First-principles data

Calculations on SnS containing 10^18.6 Na atoms/cm³, grown at 360 °C and anion richness 1 (0 = anion-poor, 1 = anion-rich) with VASP (PBEsol with hybrid band edges) yield a log10 of the holes per cm³ of 18.80 and a supersaturation of -0.328 eV.
With HSE (25% exact exchange in Si, 33% in Ge) defect energies with mass action, we obtain for Si, doped with 10^19.6 cm⁻³ Ga, grown at 1200 °C a log10 of the holes per cm³ of 19.60, a log10 of the solubility per cm³ of 20.06 and a supersaturation of -0.250 eV.